Calculated properties

Ag1 In3 La2 Pd2 Y1 (space group Amm2, orthorhombic) / DFT-r2SCAN / wavelength of the dip in R(λ) 400 nm / dip reflectance 47 %
Ca1 Ni2 P4 (space group I4/mmm, tetragonal) / DFT-r2SCAN / wavelength of the dip in R(λ) 670 nm / dip reflectance 38 %
SrNi2SnSb (space group P4/nmm) / DFT-r2SCAN / wavelength of the dip in R(λ) 430 nm / dip reflectance 28 %
Fe1 Mn3 Ti2 (space group R-3m, rhombohedral) / DFT-r2SCAN / wavelength of the dip in R(λ) 400 nm / dip reflectance 47 %
Ag2 Sb3 Se2 Te3 (space group I4/mmm, tetragonal) / r2SCAN+rVV10 / wavelength of the dip in R(λ) 420 nm / dip reflectance 66 %
Ni4 Sc5 Zn1 (space group P4/mmm, tetragonal) / DFT-r2SCAN / wavelength of the dip in R(λ) 540 nm / dip reflectance 33 %
Dy1 Ni1 Sn1 (space group P-62m, hexagonal) / DFT-r2SCAN / wavelength of the dip in R(λ) 480 nm / dip reflectance 43 %
Hf3 Mn2 Ni1 (space group P4/mmm, tetragonal) / DFT-r2SCAN / wavelength of the dip in R(λ) 570 nm / dip reflectance 47 %
Cu6 Si1 Zn5 (space group Cmmm, orthorhombic) / DFT-r2SCAN / wavelength of the dip in R(λ) 550 nm / dip reflectance 56 %
Se4 Ta1 Ti1 (space group P2/m, monoclinic) / r2SCAN+rVV10 / wavelength of the dip in R(λ) 460 nm / dip reflectance 21 %
VFe2Ni (space group P4/mmm) / DFT-r2SCAN / wavelength of the dip in R(λ) 420 nm / dip reflectance 59 %
Mg4 N8 Nb3 Zr1 (space group R-3m, rhombohedral) / DFT-r2SCAN / wavelength of the dip in R(λ) 670 nm / dip reflectance 7 %
Ag3 Ca2 Ga1 Sn4 (space group P-4m2, tetragonal) / DFT-r2SCAN / wavelength of the dip in R(λ) 470 nm / dip reflectance 55 %
In1 Y2 Zn3 (space group Fmmm, orthorhombic) / DFT-r2SCAN / wavelength of the dip in R(λ) 470 nm / dip reflectance 34 %
Ga1 Mg3 Ni2 (space group Fd-3m, cubic) / DFT-r2SCAN / wavelength of the dip in R(λ) 440 nm / dip reflectance 55 %
Mg2Hf2Rh3 (space group R-3m) / DFT-r2SCAN / wavelength of the dip in R(λ) 650 nm / dip reflectance 49 %